Calculated properties

compound & symmetry & system & theory & result \\
\hline
TaFeIrAl intermetallic & F-43m, no. 216 & - & revTPSS & total magnetic moment per atom 0.2 Bohr magnetons per atom \\
RbSr2Ca3 intermetallic & P4/mmm, no. 123 & on the lattice of BaSr2Ca3 & hybrid DFT (HSE06) & electronic density of states near the Fermi level (within about 0.2 eV) 0.920 states/eV per atom \\
MgZrRhCu intermetallic & F-43m, no. 216 & - & DFT-PBEsol & elastic constant C44 59.44 GPa; polarization-averaged intraband plasma energy 5.071 eV; direction-averaged ρλ 8.899 10⁻¹⁶ Ω m²; Poisson's ratio (Voigt–Reuss–Hill average) 0.356; longitudinal wave velocity of the polycrystalline aggregate 5.097 km/s; shear sound speed (polycrystalline) 2.409 km/s \\
CoPt3Ni4 intermetallic & P4/mmm, no. 123 & - & EAM (force field) & mean atomic volume 12 Å^3/atom \\